Computed values

When (cyclopentadienyl)tris(dimethylamido)hafnium adsorbed on a full inhibitor layer of thiophene (bound by thiophene → C4H4S*; 2.5 per nm²), less one molecule per cell, on bare Ru(0001) (1.57 nm² cell) is calculated with r2SCAN+rVV10, the shortest distance from the molecule's Hf to an inhibitor's S is 3.19 Å, the height of the precursor's Hf above the undisturbed layer's top heavy atom is 2.5 Å and the net Bader charge of the adsorbed molecule is 0.08 e. When the recoil ejection of Cu from the surface of (111) surface of copper, initially bare, with 13.7 hydrogen atoms added per square nanometer (kick along the outward normal to the Cu atom, which has 9 Cu-Cu and 3 Cu-H bonds to the surface and lies 0.79 Å below the highest atom, 0.66 nm² cell at 0 K, one trajectory after a recoil of 5.653 eV) is calculated with r2SCAN molecular dynamics, the kinetic energy of the Cu along the normal (at 130.55 fs) is 0.55 eV and the kinetic energy of the Cu along the normal (at 174.55 fs) is 0.35 eV. We ran harmonic transition-state theory on r2SCAN+rVV10//rev-vdW-DF2 on the reaction CH3CH(CH)NCH* → CH3CHCH* + HCN* on Al/Co-terminated CoAl(110) (remark: the same calculation in rev-vdW-DF2 missed its lab check on barriers; the slab's lower magnetic state isn't used) and found that its log10 of the forward rate constant in s⁻¹ (200 °C) is 9.9, its log10 of the forward rate constant in s⁻¹ (300 °C) is 10.5, its log10 of the forward rate constant in s⁻¹ (400 °C) is 11.0 and its log10 of the backward rate constant in s⁻¹ (300 °C, per site at unit coverages) is 0.5. We ran HSE06 ΔSCF on r2SCAN geometries on a Zn atom (with a share of the trapped electrons; neighbours O at 1.93 and 1.98 Å; nearest metal Zn at 2.47 Å; 1.63 Å from the defect) at an O vacancy holding one H (charge -1; as H on metal; the missing O was bonded to 1 Ga and 3 Zn; nearest metals Zn at 1.4 Å, Zn at 1.4 Å, Zn at 1.6 Å, Zn at 3.4 Å and Zn at 3.4 Å) in amorphous oxide with a metal composition of In:Ga:Zn = 1:3:6 (remark: not checked against measurements; a learned potential made the glass; metals trap two of the electrons, and in HSE06 such forms are almost never as stable as charge +1; without the cell's charged background, about 0.2 eV higher per unit of positive charge) and found that its core-level Zn 2p binding-energy shift (relative to its element's mean in the defect-free film) is 0.10 eV. When the mean spectrum of 8 random O atoms in amorphous InGaZnO4 of low density (4.75 g/cm³) (defect-free, quenched sample 2, 1 eV broadening, energy scale calibrated to ZnO's measured peak) is calculated with r2SCAN with a full core hole (remark: such values missed their lab check; a learned potential made the glass), the onset of the O K-edge absorption (where the cross-section reaches 0.25 Mb) is 531.90 eV, the centroid of the O K-edge absorption (over 528 to 548 eV) is 538.44 eV and the peak energy of the O K-edge absorption (the only peak) is 534.9 eV. When a surface O atom (bonded to 3 Mo, and to Si of the adsorbate; 0.3 Å above the adsorbate-free surface's top heavy atom) beside reacted SiF4 (split into F3Si (on O) and F (on Mo)) on O-covered Mo(110) (0.50 ML, threefold sites, 2×1) (0.89 nm⁻² coverage) is calculated with r2SCAN on r2SCAN+rVV10 geometries (remark: other products may be lower), the Bader charge of O (ground state) is -1.44 e and the Bader charge of O (with the core hole, counting its charge) is -0.90 e. When the aqueous oxidation of the Si-Si bond of SiH2-SiH2 in the ring SiH2(SiH2)4 (a cluster model of amorphous silicon) by HO2⁻ (stepwise oxidative pathway, 1 M etchant, 3 added explicit waters) is calculated with ωB97M-V/C-PCM//B3LYP-D4 (remark: this method missed its lab check), the Gibbs energy barrier at 25 °C (largest rise from the reactants or any minimum reached first) is 43.9 kJ/mol and the log10 of the Eyring rate per bond in s⁻¹ (25 °C, 1 mol/L of etchant) is 5.1. When interstitial Ag in α-quartz SiO2 in P3221 is calculated with DD-RSH-CAM (remark: a lower state may be missing; less sure for a partly filled d or f shell; the carriers may be the host's own; a charge may not be stable; the host's gap may be too wide; this method missed its lab check), the transition level above valence band (+2/+1) is 1.87 eV and the transition level below conduction band (+2/+1) is 9.06 eV.